First-principles data

(110) monoclinic Co2P2O7 surface (C2/m), d_slab = 5.0 Å by PBEsol -> E_vac − E_CBM 5.59 eV
monoclinic FeSbSe (P2_1/c), Mn at the Fe position (MnFe), 1 out of 12 by r2SCAN (remark: doubtful) -> unit-cell parameter a 6.264 Å, b-axis length 6.147 Å, cell length c 6.268 Å, ΔV/V (per-atom volumes) 4.142 %
orthorhombic PtPd2Al (Fmmm), neutral Al on the Pd site (AlPd) (12-fold site), 32-atom simulation cell, with respect to the elemental phases by r2SCAN+rVV10 -> formation enthalpy -1.30 eV
Mg4CuO5 (I4/mmm), (110) surface, 8.4 Å film by PBEsol -> DOS within ~0.2 eV of EF 0.211 states/eV per atom, spin polarization around the Fermi energy -40.61 %, maximum atom-resolved spin moment 0.619 μ_B
(110) orthorhombic SrSnO3 surface (Cmcm), d_slab = 9.2 Å by HSE06 -> E_vac − E_CBM 2.52 eV
tetragonal Ca3Pd4Al4 (I-42m), neutral Pd vacancy (VPd), 33-atom host supercell by LDA -> DOS within ~0.4 eV of EF 0.468 states/eV per atom
monoclinic Al2S2Se (C2/m) by PBEsol+D3 (remark: doubtful: it includes the strain energy of another functional's geometry) -> enthalpy of formation -1.02 eV/atom
V2IrC (R3m), (11-20) surface, 5.6 Å film by PBEsol -> E_surf 3.53 J/m²
(001) orthorhombic YIrGa surface (Pnma), d_slab = 15.4 Å by HSE06 (remark: doubtful: it includes the strain energy of another functional's geometry) -> E_surf 1.57 J/m²
monoclinic FePdSb4 (P2_1/c) by r2SCAN+rVV10 -> DOS within ~0.4 eV of EF 0.574 states/eV per atom
Al2BP3, (100)-oriented film, about 7 Å thick, orientation given in the ordered crystal's axes, with nitrogen in place of the outermost phosphorus by HSE06 -> calculated band-gap energy 1.38 eV
hexagonal NbV2 (P6_3/mmc), Mo at the vanadium position (Mo_V) (6-fold site), 12.5% Mo doping by HSE06 -> DOS within ~0.4 eV of EF 0.516 states/eV per atom
MnSbTe (P21/c), (001) surface, 5.9 Å film by PBEsol -> E_surf 0.46 J/m²
tetragonal Ag5InSn (P4/mmm), neutral In vacancy (VIn), 28-atom simulation cell, with respect to the elemental phases by PBEsol (remark: doubtful) -> formation enthalpy 1.31 eV
hexagonal Ru3Ge (P6_3/mmc) by rev-vdW-DF2 (remark: doubtful: the average over energy may be far from the value at the Fermi level itself, and can even change the other way) -> DOS within ~0.4 eV of EF 1.354 states/eV per atom
Pd2Te3 (P-3m1), (10-10) surface, 7.1 Å film by PBEsol -> DOS within ~0.2 eV of EF 0.349 states/eV per atom